Simulation summary

When the bimolecular gas-phase addition step H2 + OsO4 → OsH(O)3(OH) is calculated with transition-state theory with Eckart tunneling on PW6B95-D3(BJ)//ωB97X-D3(BJ) (remark: not checked against measurements; may be far slower at low pressure), the decadic logarithm of the reaction rate constant in cm³ per molecule per second at 100 °C in the high-pressure limit is -41.0, the decadic logarithm of the reaction rate constant in cm³ per molecule per second at 200 °C in the high-pressure limit is -35.6, the decadic logarithm of the reaction rate constant in cm³ per molecule per second at 300 °C in the high-pressure limit is -31.6 and the decadic logarithm of the reaction rate constant in cm³ per molecule per second at 400 °C in the high-pressure limit is -28.6.